* MgS (magnesium sulfide), (001)-oriented slab, thickness ≈ 10 Å: PBE length of lattice vector a 3.694 Å, average distance from each atom to its closest neighbor 2.564 Å, z<sub>max</sub> − z<sub>min</sub> of the atomic positions 8.001 Å
* Ge<sub>2</sub>NBr in Pmn2<sub>1</sub>, No. 31, nanosheet, 1-layer slab: r²SCAN computed E<sub>g</sub> (direct) 1.422 eV
* HAlS<sub>2</sub>, nanosheet: PBEsol computed band gap 1.87 eV
* TaNbWSe4S2 in Cm: PET-MAD-S 1.6 (machine-learned potential) (remark: doubtful: it includes the strain energy of another functional's geometry) formation energy from the elements -0.93 eV per atom
* ordered Hf<sub>2</sub>Al<sub>0.5</sub>Ga<sub>0.5</sub> in I422, No. 97: AM05 (remark: doubtful: it includes the strain energy of another functional's geometry) energy relative to the composition-weighted average of Hf<sub>2</sub>Ga and Hf<sub>2</sub>Al in their I4/mcm forms -3.794 meV per atom
* ordered GaTe<sub>0.5</sub>Se<sub>0.5</sub> in R3m, No. 160, nanosheet, 1-layer slab: optB86b-vdW (remark: doubtful) CBM depth below vacuum 4.01 eV
* Li<sub>2</sub>F in P-3m1, No. 164: r²SCAN computed band gap 0.00 eV
* CuAl2-type Ta<sub>2</sub>Ni, (101) slab, 9.4 Å thick film: PBE density of states within about 0.2 eV of the Fermi energy 1.043 states/eV per atom